Calculated properties

gas-phase ion-pair formation e⁻ + MgEt(NH2) → MgEt⁺ + NH2⁻ + e⁻ / r²SCAN-D4//ωB97X-D3(BJ) (remark: not checked against measurements) / 0 K thermochemical threshold energy: 9.33 eV
dissociative electron ionisation of an isolated W(CO)(NH3) molecule into W(NH3)⁺, neutral CO and 2 outgoing electrons / r²SCAN-D4//ωB97X-D3(BJ) (remark: not checked against measurements) / 0 K thermochemical threshold energy: 7.57 eV
the gas-phase ion-pair formation e⁻ + GeF(OH)3 → GeF(OH)2⁺ + OH⁻ + e⁻ / r²SCAN-D4//ωB97X-D3(BJ) (remark: not checked against measurements) / 0 K thermochemical threshold energy: 11.12 eV
gas-phase dissociative electron attachment e⁻ + Ru(allyl)Cl(CO)2 → Ru(allyl)(CO)2⁻ + Cl / ωB97M-V//ωB97X-D3(BJ) (remark: not checked against measurements) / 0 K thermochemical threshold energy: 1.54 eV
the gas-phase dissociative electron attachment e⁻ + YH(OEt)2 → YH(OEt) + OEt⁻ / ωB97M-V//ωB97X-D3(BJ) (remark: not checked against measurements) / 0 K thermochemical threshold energy: 3.37 eV
the gas-phase dissociative electron attachment e⁻ + CF3COMe → CH3C(O)CF2 + F⁻, parent molecule: 1,1,1-trifluoroacetone / ωB97M-V//ωB97X-D3(BJ) (remark: not checked against measurements) / 0 K thermochemical threshold energy: 1.60 eV
dissociative electron capture by gaseous WS2 to give WS⁻ and atomic sulfur / r²SCAN-D4//ωB97X-D3(BJ) (remark: not checked against measurements; a ground state's spin is unsure) / 0 K thermochemical threshold energy: 4.04 eV
gas-phase dissociative electron attachment e⁻ + BMe2(OEt) → BMe(OEt) + CH3⁻ / B2GP-PLYP-D3(BJ)//ωB97X-D3(BJ) (remark: not checked against measurements) / 0 K thermochemical threshold energy: 4.31 eV
gas-phase dissociative ionization e⁻ + AlMe2Ph → AlMePh + CH3⁺ + 2 e⁻ / B2GP-PLYP-D3(BJ)//ωB97X-D3(BJ) (remark: not checked against measurements) / 0 K thermochemical threshold energy: 13.27 eV
the gas-phase dissociative electron attachment e⁻ + Se(OH)2 → Se(OH)⁻ + OH / PBE0-D3(BJ)//ωB97X-D3(BJ) (remark: not checked against measurements) / 0 K thermochemical threshold energy: 1.13 eV
gas-phase DI channel e⁻ + CCl2Br2 → 2e⁻ + CClBr2⁺ + Cl / r²SCAN-D4//ωB97X-D3(BJ) / 0 K thermochemical threshold energy: 10.58 eV
gas-phase ion-pair formation e⁻ + SeMeCl → SeMe⁺ + Cl⁻ + e⁻ / CCSD(T)//ωB97X-D3(BJ) (remark: not checked against measurements) / 0 K thermochemical threshold energy: 7.92 eV
electron-impact ion-pair formation from gas-phase SiH2 giving SiH⁺ and H⁻ / ωB97M-V//ωB97X-D3(BJ) (remark: not checked against measurements) / 0 K thermochemical threshold energy: 10.24 eV
the gas-phase dissociative ionization e⁻ + InBrI → InBr⁺ + I + 2 e⁻ / B2GP-PLYP-D3(BJ)//ωB97X-D3(BJ) (remark: not checked against measurements) / 0 K thermochemical threshold energy: 10.13 eV
gas-phase dissociative ionization e⁻ + TaPhF4 → TaPhF3⁺ + F + 2 e⁻ / r²SCAN-D4//ωB97X-D3(BJ) (remark: not checked against measurements) / 0 K thermochemical threshold energy: 12.63 eV
F⁻ formation from gaseous (SiF3)2O by electron-induced ion-pair dissociation, leaving a rearranged SiF3OSiF2⁺ fragment, parent molecule: hexafluorodisiloxane / r²SCAN-D4//ωB97X-D3(BJ) (remark: not checked against measurements) / 0 K thermochemical threshold energy: 12.00 eV
gas-phase DEA pathway of CoCl2(OH) with CoCl2⁻ as the ionic fragment and OH as the neutral fragment / PBE0-D3(BJ)//ωB97X-D3(BJ) (remark: not checked against measurements) / 0 K thermochemical threshold energy: -0.47 eV
gas-phase DI channel e⁻ + IF5 → 2e⁻ + IF4⁺ + F / CCSD(T)//ωB97X-D3(BJ) (remark: not checked against measurements) / 0 K thermochemical threshold energy: 13.45 eV
reaction TeO(g) + e⁻ → Te⁺(g) + O⁻(g) + e⁻ / ωB97M-V//ωB97X-D3(BJ) (remark: not checked against measurements) / 0 K thermochemical threshold energy: 11.09 eV
gas-phase dissociative electron attachment e⁻ + RhMeCl → RhMe + Cl⁻ / ωB97M-V//ωB97X-D3(BJ) (remark: not checked against measurements; a ground state's spin is unsure) / 0 K thermochemical threshold energy: -0.24 eV
gas-phase dissociative electron attachment e⁻ + Ru(acac)(cod) → Ru(acac)⁻ + cod, acac: acetylacetonato, cod: 1,5-cyclooctadiene / B2GP-PLYP-D3(BJ)//ωB97X-D3(BJ) (remark: not checked against measurements) / 0 K thermochemical threshold energy: 3.54 eV
gas-phase dissociative ionization e⁻ + AcOnBu → CH3CH2CH2CH2OCO + CH3⁺ + 2 e⁻, parent molecule: butyl acetate / r²SCAN-D4//ωB97X-D3(BJ) / 0 K thermochemical threshold energy: 13.85 eV
gas-phase dissociative electron attachment e⁻ + GaH2Me → GaH2 + CH3⁻ / CCSD(T)//ωB97X-D3(BJ) (remark: not checked against measurements) / 0 K thermochemical threshold energy: 3.18 eV
gas-phase DI channel e⁻ + ZrOCl2 → 2e⁻ + ZrCl2⁺ + O / B2GP-PLYP-D3(BJ)//ωB97X-D3(BJ) (remark: not checked against measurements) / 0 K thermochemical threshold energy: 14.92 eV
the gas-phase ion-pair formation e⁻ + SnClI3 → SnClI2⁺ + I⁻ + e⁻ / PBE0-D3(BJ)//ωB97X-D3(BJ) (remark: not checked against measurements) / 0 K thermochemical threshold energy: 7.31 eV
gas-phase DI channel e⁻ + CF2ClI → 2e⁻ + CF2I⁺ + Cl / B2GP-PLYP-D3(BJ)//ωB97X-D3(BJ) (remark: this method's mean absolute error is over its lab check's limit) / 0 K thermochemical threshold energy: 11.35 eV
the gas-phase dissociative electron attachment e⁻ + GeCl3I → GeCl3⁻ + I / ωB97M-V//ωB97X-D3(BJ) (remark: not checked against measurements) / 0 K thermochemical threshold energy: -1.45 eV
appearance of I⁺ from gaseous SiI4 under electron impact (co-products: SiI3 + 2 e⁻) / CCSD(T)//ωB97X-D3(BJ) (remark: not checked against measurements) / 0 K thermochemical threshold energy: 12.98 eV
dissociative electron ionisation of an isolated PCl2(NCO) molecule into PCl2⁺, neutral NCO and 2 outgoing electrons / ωB97M-V//ωB97X-D3(BJ) (remark: not checked against measurements) / 0 K thermochemical threshold energy: 12.09 eV
gas-phase dissociative electron attachment e⁻ + Si(OEt)3 → Si(OEt)2 + OEt⁻ / B2GP-PLYP-D3(BJ)//ωB97X-D3(BJ) (remark: not checked against measurements) / 0 K thermochemical threshold energy: 1.25 eV
reaction Hf(SH)3(g) + e⁻ → Hf(SH)2(g) + SH⁻(g) / B2GP-PLYP-D3(BJ)//ωB97X-D3(BJ) (remark: not checked against measurements) / 0 K thermochemical threshold energy: 1.72 eV
gas-phase dissociative electron attachment e⁻ + GeMe(OMe)2 → Ge(OMe)2 + CH3⁻ / r²SCAN-D4//ωB97X-D3(BJ) (remark: not checked against measurements) / 0 K thermochemical threshold energy: 1.09 eV